Y4RuIr2 in R-3m, neutral Y vacancy (7-fold site), 28-atom cell, from the pure elements
functional: DFT (r2SCAN)
E_f: 4.22 eV

monoclinic Cd6S2Se3Te in Pm, neutral antisite sulfur on the selenium sublattice (S_{Se}) (site 3 of 3), supercell size: 24 atoms, reference: pure elements
functional: SevenNet-0 (machine-learned potential)
E_f: 0.02 eV

Sr2Ga3Al in P-6m2, neutral Sr vacancy, 24-atom cell, from the pure elements
functional: DFT-PBEsol
E_f: 3.31 eV

SiBiTe3, neutral antisite silicon on the bismuth sublattice (Si_{Bi}) in a sheet, supercell size: 30 atoms, reference: pure elements
functional: MS0
remark: doubtful: it includes the strain energy of another functional's geometry
E_f: 1.72 eV

tetragonal In2Al3P5 in I-4m2, neutral phosphorus-site vacancy (V_{P}) (next to 2 Al and 2 In), supercell size: 30 atoms, reference: pure elements
functional: hybrid DFT (HSE06)
remark: doubtful: it includes the strain energy of another functional's geometry
E_f: 3.82 eV

monoclinic In2Ga3N5 in Cm, neutral nitrogen interstitial (N_{i}), supercell size: 30 atoms, reference: pure elements
functional: WC
remark: doubtful: it includes the strain energy of another functional's geometry
E_f: 3.30 eV

tetragonal Ga2Al3Sb5 in I-4m2, neutral antimony-site vacancy (V_{Sb}) (next to 4 Ga), supercell size: 30 atoms, reference: pure elements
functional: r2SCAN+D3(BJ)-ATM
remark: doubtful: it includes the strain energy of another functional's geometry
E_f: 3.49 eV

trigonal Sc2HfRu3 in P-3m1, neutral antisite ruthenium on the hafnium sublattice (Ru_{Hf}), supercell size: 36 atoms, reference: pure elements
functional: DFT-PBEsol
E_f: 2.31 eV